DFT results

MgTl3OF5 in I4mm, No. 107 / DFT-r2SCAN / E_form -2.2 eV/atom
AgH4BO4 in Pba2 / r2SCAN+rVV10 / total magnetic moment per atom 0.0 Bohr magnetons per atom